Compound; Case; Theory; Remark; Core-level O 1s binding-energy shift (relative to O bonded to C and Si in gaseous SiPh(OMe)3) [eV]
(0001)-oriented α-Al₂O₃ with its surface hydroxylated to 15.3 bridging OH per nm²; "O atom (in C8H11O2Si; bonded to C and Si; accepting an H bond from O; one of 2 alike) of the adsorbed product of the step O-H* + SiPh(OMe)3 → O-SiPh(OMe)2* + MeOH, surface coverage 0.73 nm⁻²"; HSE06 ΔSCF on r²SCAN+rVV10 geometries; "not checked against measurements; the product may have lower forms"; -0.91